Simulation summary

| Compound | Space group | Case | Theory | Remark | Energy of formation [eV/atom] |
|---|---|---|---|---|---|
| GaMgN₄PZn | Pc | - | DFT-PBEsol | - | -0.72 |
| Hg2Zn6SeSTe6 | Cm | - | hybrid DFT (HSE06) | - | -0.54 |
| GeSnTe₃ | Ima2 | - | DFT (LDA) | - | -0.06 |
| TiCoAl | P-62m | - | PET-OMat-S (machine-learned potential) | - | -0.51 |
| BaScAs | P4/nmm | - | r2SCAN+SOC | doubtful: it includes the strain energy of another functional's geometry | -1.11 |
| intermetallic BaRhCu₂ | R3m | - | r2SCAN+SOC | doubtful: it includes the strain energy of another functional's geometry | -0.12 |
| Hf3TiTa4Si4 | Amm2 | - | SG4 | - | -0.70 |
| Ge₆PbSi₄Sn | C2 | - | mBEEF | - | 0.10 |
| Mo5S7SeTe2 | Cm | - | r2SCAN+D3(BJ) | - | -0.87 |
| beryllium zinc telluride BeZnTe₂ | Cm | - | r2SCAN+SOC | doubtful: it includes the strain energy of another functional's geometry | -0.49 |
| gold tin antimonide AuSn₃Sb | P2₁/c | - | DFT (LDA) | doubtful: it includes the strain energy of another functional's geometry | -0.01 |
| titanium manganese cobalt arsenide TiMn₂Co₆As₆ | R3̄ | - | SevenNet-l3i5 (machine-learned potential) | - | -0.23 |
| intermetallic AlIn₇ | P6̄m2 | - | DFT (r2SCAN) | - | 0.09 |
| Ag4ZnCdSi2S4Se4 | P1 | - | DFT-PBEsol | - | -0.39 |
| intermetallic Ru₉Ir | P6̄m2 | - | hybrid DFT (HSE06) | - | -0.02 |
| intermetallic W₅Mo₃ | R32 | - | vdW-DF2 | doubtful: it includes the strain energy of another functional's geometry | 0.15 |
| lithium yttrium arsenide Li₃YAs₂ | P3̄m1 | - | DFT-PBEsol | - | -1.02 |
| intermetallic Y₄Ru₃Ni | I4/mmm | - | PET-OMat-S (machine-learned potential) | - | -0.32 |
| Pt₃SSe₂Te₃ | Cm | two-dimensional structure, 1-layer | r2SCAN+rVV10 | - | -0.29 |
| Ti4AgC3 | P63/mmc | - | DFT (LDA) | doubtful: it includes the strain energy of another functional's geometry | -0.75 |
| CsKIn2F6 | R3 | - | r2SCAN+D3(BJ) | doubtful: it includes the strain energy of another functional's geometry | -2.72 |
| PS₂Ti₂ | R3̄m | - | DFT (r2SCAN) | doubtful: it includes the strain energy of another functional's geometry | -1.40 |
| monoclinic Nb₂O₆Sr | - | - | hybrid DFT (HSE06) | - | -3.03 |
| Cu₂Mn₂Rb₂STe₃ | C2 | - | DFT (LDA) | not the ground state; doubtful: it includes the strain energy of another functional's geometry | -0.35 |